Computed values

Cs2AuCl (P4/mmm) was studied in PBEsol, where its bulk modulus B_0 equals 17 GPa.

Al4SnSiSe2 (I-4) was studied in r²SCAN, where its volume equals 25.1 Å³ per atom.